According to r²SCAN with HSE06 band edges, a Si<sub>P</sub> center in cadmium silicon diphosphide in No. 122 (Δμ at the growth limit of lowest defect ΔH<sub>f</sub>) has a formation energy at the VBM for charge state +3 of 1.93 eV, a formation energy at the VBM for charge state +2 of 1.42 eV, a formation energy at the VBM for charge state +1 of 1.12 eV, a formation energy at the VBM for charge state 0 of 1.32 eV and a formation energy at the VBM for charge state -1 of 2.14 eV.